Computed values

Compound	System	Functional	Result
(100) silicon with a 2×1 dimer reconstruction and every dimer atom singly Cl-terminated	etch step (*Ge)(*Si)(*SiCl)SiCl + HCl(g) → (*Ge)(*SiCl)SiCl2 + *SiH (HCl breaking the Si-Si back bond; Ge in place of one of the site's Si neighbours), 1.18 nm² cell	r2SCAN+rVV10	change in outward dipole moment per cell from the initial surface to the transition state -0.05 e Å; Hirshfeld charge at the saddle point on the Cl atom taking part in the reaction -0.15 e; Hirshfeld charge at the saddle point on the H atom taking part in the reaction -0.04 e; change in surface-normal dipole per cell with products adsorbed vs. the pre-reaction surface (outward positive) 0.00 e Å
single-silanol-terminated (101) surface of α-cristobalite SiO2 with a hydroxyl density of 4.9 nm⁻²	etch step (*O)3Si(NH2) + HF(g) + H2O(g) → (*O)2SiF(NH2) + *OH + H2O(g) (HF breaking the Si-O back bond, with H2O as the proton's relay), 1.63 nm² cell	r2SCAN+rVV10	dipole moment change Δμz per cell (z pointing out of the surface, after minus before the step, any volatile product removed) 0.01 e Å